Calculated properties

Crystal, Symmetry, System, Theory, Result
Pt3Fe, "Pm-3m, no. 221", on the lattice of Ni3Fe, GGA-PBE, bulk modulus 798 GPa
BaPb2Sn3O9, P4/mmm, -, GGA-PBEsol, mean electron mass 0.22 m_e
Ba2TiPbO6, "P4/mmm, no. 123", -, GGA-PBEsol, hole mass (harmonic mean over directions) 1.180 m_e; shear modulus (Hill average) 87.60 GPa; Young's modulus (Hill average) 219.3 GPa; elastic constant C11 268.4 GPa; elastic constant C12 93.21 GPa
L10 NiPd, -, P4/mmm order with 67% unlike pairs, GGA-PBEsol, volume 13 Å³/atom